At the DD-RSH-CAM level, CdHgZn₃Se₅ (Imm2) shows a calculated smallest direct gap of 1.811 eV.
At the PBEsol level, Ga₃B₂NAs₄ (R3m) shows a DOS near E_F (about ±0.2 eV) of 0.079 states/eV per atom.
According to HSE06, Rh₂In₃ (P3̄m1) (-0.8% uniaxial deformation along [0001]) has a lowest zone-center optical phonon frequency (negative if imaginary) of 105.4 cm⁻¹.
At the vdW-DF-C09 level, ScAg₃As₂O₈ (C2/m) shows a m_e* of 0.36 m0.
At the PBEsol level, AgHgBiF₆ (P3) shows an E_form of -1.76 eV/atom.
At the PET-MAD-S 1.6 (machine-learned potential) level, MgGeN2 (R3m) (-0.5% uniaxial strain along [0001]) shows a lowest zone-center optical phonon frequency (negative if imaginary) of 172.3 cm⁻¹, an average lattice thermal conductivity at 300 K of 54.47 W m-1 K-1, a lattice thermal conductivity perpendicular to the c axis at 300 K of 59.45 W m-1 K-1, a c-axis phonon thermal conductivity κ_ph at T = 300 K of 44.50 W m-1 K-1 and a directionally averaged lattice thermal conductivity at 300 K without isotope scattering of 62.02 W m-1 K-1.
At the r2SCAN+D4 level, SrCaNI (P6₃mc) shows a lowest zone-center optical phonon frequency (negative if imaginary) of 50.14 cm⁻¹, a mean high-frequency relative permittivity of 5.124, a long-wavelength index of refraction (isotropic average) of 2.264 and an optical anisotropy Δn (n_e − n_o) of 0.005.
According to WC, RbCu₃TeSe (P3m1) (remark: without LO-TO splitting) has a highest optical phonon frequency at Γ of 338 cm⁻¹.
According to LDA+SOC, CaAgSI (R-3m) (remark: doubtful: it includes the strain energy of another functional's geometry) has an E_form of -1.33 eV/atom.
According to PBEsol, Cu₃WAs₂ (P4̄m2) (cell parameters taken from CrCu₃As₂) has a lowest zone-center optical phonon frequency (negative if imaginary) of 77.34 cm⁻¹.
According to HISS+SOC, MgSnBr₆ (R3̄) (ε_biax = +1.5% in the (0001) plane) has a volume per atom of 29.1 Å^3/atom.
At the PBEsol level, Hf₃Ti₂In (Cmmm) (at p = 1.5 GPa) shows a DOS near E_F (about ±0.2 eV) of 1.222 states/eV per atom.
At the r2SCAN level, BiInO₃ (R3c) shows an E_form of -1.57 eV/atom.
According to MACE-MPA-0 (machine-learned potential), NaCdP (F4̄3m) (remark: without LO-TO splitting) has a highest optical phonon frequency at Γ of 244 cm⁻¹.
At the r2SCAN level, TaInS2 (P-6m2) (+1.2% uniaxial strain along [0001]) shows a volume per atom of 21.2 Å^3/atom.
At the HSE06 level, LuTaO₄ (P2/c) (uniaxial strain ∥ [010]: +2.4%, transverse dimensions constant) shows a lowest zone-center optical phonon frequency (negative if imaginary) of 91.39 cm⁻¹.